{"compound": "γ-silicon nitride", "system": "ε_[111] = +3%, uniaxial", "lab value": "unstrained Si3N4 (amorphous): refractive index = 2.05", "method": "HSE06+BSE", "refractive index n at 589 nm with electron-hole interaction": 2.286}
{"compound": "GaAlN2", "space_group": "R3m", "system": "ε_[11-20] = +1%, uniaxial", "method": "HSE06+BSE", "refractive index n at 589 nm with electron-hole interaction": 2.386}